Calculated properties

## Hg6S5Se (space group P3m1)
GGA-PBEsol results
formation energy: -0.17 eV per atom

## MnCs₄As₂Cl₁₂ (space group R3̄m), +0.75% strain applied along the [11̄00] axis
GGA-PBEsol results
magnetic moment: 0.26 μB per atom

## ZrSe₂ (space group P4₂/nmc)
DFT-LDA results
lowest optical phonon at the zone centre (negative if imaginary): -44.83 cm⁻¹

## W2S3Se (space group Pmm2), +2% uniaxial strain along [001]
PBE+D3(BJ) results
lowest optical phonon at the zone centre (negative if imaginary): 27.24 cm⁻¹

## Sn₂AuLi (space group P3̄m1), -1% strain applied along the [0001] axis
GGA-PBEsol results
density of states within about 0.2 eV of the Fermi level: 0.351 states/eV per atom
mean Fermi velocity: 9.900 10⁵ m/s
energy relative to the unstrained cell: 0.419 meV/atom
uniaxial stress, positive in tension: -0.617 GPa

## ZrSiO₄ (space group P2₁/m)
GGA-PBE results
calculated band gap: 4.07 eV
measured: ZrSiO4 (phase not stated): band gap = 6.5 eV

## Pd₂Pt₃Ge₂Si₃ (space group Cmmm)
GGA-PBE results
density of states within about 0.2 eV of the Fermi level: 0.360 states/eV per atom

## NiRb₂Te₂ (space group Immm), [100]–[010] shear strain: +4.5%
PET-MAD-S 1.6 (machine-learned potential) results
remark: without LO-TO splitting
highest zone-center phonon: 248 cm⁻¹